First-principles data

Task: estimate the DFT-LDA result for ReWS<sub>3</sub>Se (#156) (remark: doubtful: it includes the strain energy of another functional's geometry).
Answer: enthalpy of mixing ΔH<sub>mix</sub> from the P3m1 end members W<sub>2</sub>S<sub>3</sub>Se and Re<sub>2</sub>S<sub>3</sub>Se 28.49 meV atom⁻¹

Q: What does DFT (PBE) give for Re3WS6Se2 (P3m1) (remark: doubtful: it includes the strain energy of another functional's geometry)?
A: The enthalpy of mixing ΔH<sub>mix</sub> from the P3m1 end members W<sub>2</sub>S<sub>3</sub>Se and Re<sub>2</sub>S<sub>3</sub>Se is 7.626 meV atom⁻¹.